DFT results

| Formula | Symmetry | Case | Functional | Remark | Result |
|---|---|---|---|---|---|
| tetragonal intermetallic MgNi8 | I4/mmm, #139 | spins ferromagnetic | DFT-PBEsol | - | density of states within about 0.4 eV of the Fermi level 1.542 states/eV per atom; spin polarisation near the Fermi level -48.32 %; largest spin moment on one atom 0.492 μB |
| tetragonal lead hafnium ruthenium oxide (Pb4Hf3RuO12) | P4/mmm, #123 | - | DFT-PBEsol | - | density of states within about 0.4 eV of the Fermi level 0.225 states/eV per atom |
| trigonal lithium manganese iridium oxide (LiMnIrO6) | P-31c, #163 | - | DFT-r2SCAN | doubtful: the average over energy may be far from the value at the Fermi level itself, and can even change the other way | density of states within about 0.4 eV of the Fermi level 0.370 states/eV per atom; spin polarisation near the Fermi level -50.90 % |
| trigonal intermetallic AuNiCo6In4 | P3m1, #156 | - | vdW-DF2 | - | density of states within about 0.4 eV of the Fermi level 1.141 states/eV per atom; spin polarisation near the Fermi level -56.58 %; largest spin moment on one atom 1.693 μB |
| CaPbCu4O6 | Pmm2 | - | vdW-DF-cx | - | density of states within about 0.4 eV of the Fermi level 0.323 states/eV per atom |
| triclinic C10H6Cl2AgI4N2 | P-1, #2 | - | vdW-DF-C09 | - | density of states within about 0.4 eV of the Fermi level 0.118 states/eV per atom |
| cubic palladium platinum germanide (PdPt3Ge8) | Pm-3m, #221 | - | PBEsol+SOC | - | density of states within about 0.4 eV of the Fermi level 0.459 states/eV per atom |
| Y6Cu2ZnAg3 | I4mm | - | rev-vdW-DF2 | - | density of states within about 0.4 eV of the Fermi level 0.837 states/eV per atom |